| Compound | System | Method | Remark | Hf 4f7/2 CLS relative to the substrate component [eV] | Initial-state contribution to the Hf 4f7/2 core-level shift relative to the substrate peak [eV] | Hf 4f7/2 core-level shift from the substrate line (final-state part only) [eV] |
|---|---|---|---|---|---|---|
| hydroxylated (-111) face of monoclinic-phase HfO2 bearing 2.3 terminal and 2.3 bridging OH groups per square nanometer | surface Hf atom (bonded to 6 O, and to I of the adsorbate; 1.8 Å below the adsorbate-free surface's top heavy atom) beside the adsorbed product of the step O-H* + O-HfI3* → (O)2HfI2* + HI (earlier: HfI4 binds at O-H and loses I as HI), surface concentration Γ = 0.76 nm⁻² | r²SCAN ΔSCF on r²SCAN+rVV10 geometries | its lab check passed, but had no case like this; the product may have lower forms; less sure for a transition metal in a compound | 0.05 | 0.10 | -0.05 |